DFT results

GGA-PBEsol run on monoclinic ordered Cd0.4Zn0.6Se0.6Te0.2S0.2 (Cm, No. 8), keeping the Mg2Zn3Se3TeS lattice finished: theoretical lowest direct band-gap energy E_dir = 0.547 eV
DD-r2SCANH run on rhombohedral K3TaSeTe3 (R3m, No. 160) finished: theoretical lowest direct band-gap energy E_dir = 2.763 eV